First-principles data

TiZn2In (P4/mmm) was studied in r2SCAN with the coupling to phonons, where its Sommerfeld constant from r2SCAN with any spin-orbit coupling correction included equals 4.89 mJ/(mol K²).
Within HSE, Pd2HfS6 (P-3m1) is found to have a calculated band gap of 1.11 eV.